DFT results

Q: What does optB88-vdW//rev-vdW-DF2 give for MoO(HCl)(NH)Cl2 on Mo/N-terminated β-Mo2N(001) (remark: the same calculation in rev-vdW-DF2 missed its lab check; some starts fell apart, so it may be short-lived)?
A: The formation energy relative to Mo(s), HCl(g), NH3(g), H2O(g) and H2(g) is -5.90 eV.

Task: estimate the RPBE//rev-vdW-DF2 result for CH3CHCHC adsorbed on Mo(110) (remark: the same calculation in rev-vdW-DF2 missed its lab check).
Answer: energy of formation from CH4(g) and H2(g) 3.90 eV

Task: estimate the hybrid DFT (HSE06) result for F on O's site in amorphous In-Zn oxide (In:Zn = 2:1) (at an O site originally bonded to Zn at 1.96 Å, Zn at 2.04 Å, In at 2.13 Å, In at 2.20 Å, Fermi level at the conduction band minimum, against ½F2 and ½O2) (remark: a learned potential made the glass; not checked against measurements; one site in one model).
Answer: E_f (q = +1) -1.25 eV

Task: estimate the DFT (r2SCAN) result for a Si vacancy near the interface of pseudomorphic Si0.75Ge0.25 on Si(001) (2.1 Å into the Si0.75Ge0.25 from interface 1, at a site bonded to 4 Si, Fermi level at the VBM of Si0.75Ge0.25, against Si) (remark: one site in one model; a nearby site is lower; a lower state of another sort isn't counted; not checked against measurements).
Answer: E_f (q = +2) 4.32 eV, E_f (q = +1) 4.03 eV and E_f (q = 0) 3.78 eV

Task: estimate the RPBE//rev-vdW-DF2 result for CCO(ads) on O-precovered Rh(211) with an O areal density of 16.9 × 10^14 cm⁻² (supercell area of 1.07 nm²) (remark: the same calculation in rev-vdW-DF2 missed its lab check on clean surfaces; the surface itself rearranges; the layer rearranges into a lower form than its reference; may include a further rebuilding of the surface; the layer is metastable).
Answer: formation energy referenced to gas-phase CH4, H2O and H2 4.29 eV and coverage-induced change in adsorption energy from the clean surface (positive if weaker) 0.98 eV

Q: What does RPBE//rev-vdW-DF2 give for the C(C)CCHCHCH ring adsorbed on Ir(211) (remark: the same calculation in rev-vdW-DF2 missed its lab check)?
A: The energy of formation from CH4(g) and H2(g) is 7.70 eV.

Q: What does hybrid DFT (HSE06) give for interstitial hydrogen in amorphous InGaZnO4 quenched at 270 K/ps (O of the OH group coordinated to 1 In + 1 Ga, avg. of 4 sites, εF at CBM, vs. 1/2 H2) (remark: a learned potential made the glass; not checked against measurements)?
A: The E_f (q = +1) is -0.81 eV.

Q: What does RPBE//rev-vdW-DF2 give for SiCl3 adsorbed on Si-terminated Mo5Si3(110) (remark: the same calculation in rev-vdW-DF2 missed its lab check; some starts fell apart, so it may be short-lived)?
A: The formation energy referenced to gas-phase HCl, SiH4 and H2 is -2.25 eV.

Task: estimate the rev-vdW-DF2 result for RuO adsorbed on Ru(0001) precovered with 23.6 B per nm² (1.02 nm² cell) (remark: this method missed its lab check on clean surfaces; the surface itself rearranges; the layer has a lower arrangement that the search missed; the search may have missed a lower arrangement of the layer).
Answer: formation energy, ΔE_form, using solid Ru, H2O gas and H2 gas as references -0.82 eV and coverage-induced change in adsorption energy from the clean surface (positive if weaker) -2.04 eV

Task: estimate the HISS result for substitutional F on the O site in amorphous In-Zn-O (In:Zn = 1:3) (substituting for O that had Zn neighbors at 1.95, 1.99 and 2.04 Å and one In at 2.08 Å, Fermi energy at the conduction band edge, with respect to ½F2 and ½O2) (remark: a learned potential made the glass; not checked against measurements; one site in one model; may include the glass's own relaxation).
Answer: E_f (q = +1) -0.58 eV

Q: What does optB88-vdW//rev-vdW-DF2 give for Hf/N-terminated HfN(100) with adsorbed Hf(CH3)2 (remark: the same calculation in rev-vdW-DF2 missed its lab check)?
A: The formation energy, ΔE_form, using solid Hf, CH4 gas and H2 gas as references is 0.49 eV.

Q: What does r²SCAN+rVV10//rev-vdW-DF2 give for adsorbed CH3C(CH)CH2 on Si-terminated Mo3Si(110) (remark: the same calculation in rev-vdW-DF2 missed its lab check)?
A: The energy of formation from CH4(g) and H2(g) is 3.47 eV.

Task: estimate the DFT (r2SCAN) result for hydrogen interstitial close to the amorphous HfO2/amorphous InGaZnO4 interface (5.8 Å into the amorphous InGaZnO4 from interface 2, bonded to 1 O at charge +1, bonded to 1 O at charge -1, Fermi level at the VBM of amorphous InGaZnO4, against H2 molecules) (remark: one site in one model; not checked against measurements).
Answer: E_f (q = +1) -2.61 eV

Task: estimate the HISS result for interstitial H in amorphous In-Ga oxide (In:Ga = 1:1) (mean over sites, Fermi level at the conduction band minimum, against ½H2) (remark: a learned potential made the glass; not checked against measurements; some of its traps are shallow in r2SCAN, and may ionise in a larger cell).
Answer: E_f (q = -1) 0.49 eV

Task: estimate the r²SCAN+rVV10//rev-vdW-DF2 result for Al(N(CH3)2)3Br adsorbed on Al-terminated Al3Ti(110) (remark: the same calculation in rev-vdW-DF2 missed its lab check).
Answer: formation energy relative to Al(s), HBr(g), CH4(g), NH3(g) and H2(g) 1.60 eV

Task: estimate the rev-vdW-DF2 result for CH3CCHCCH3 adsorbed on Co/Si-terminated CoSi(100) (remark: this method missed its lab check).
Answer: energy of formation from CH4(g) and H2(g) 4.38 eV